{"formula": "ZrSSe", "sg": "P3m1", "case": "sheet, 1 layer", "xc": "HSE06@PBE", "conduction band minimum below the vacuum level [eV]": 4.74}
{"formula": "PtO2", "sg": "P63mc", "case": "sheet, 5 layers", "xc": "PBE+D3(BJ)", "remark": "doubtful", "conduction band minimum below the vacuum level [eV]": 5.49}
{"formula": "PbI2 (lead iodide)", "sg": "P63mc", "case": "nanosheet, thickness 1 layer", "xc": "PBE+D3(BJ)", "conduction band minimum below the vacuum level [eV]": 3.75}
{"formula": "Sn2SSe3", "sg": "P21/m", "case": "nanosheet, thickness 1 layer", "xc": "PBEsol+D3(BJ)", "remark": "doubtful", "conduction band minimum below the vacuum level [eV]": 5.37}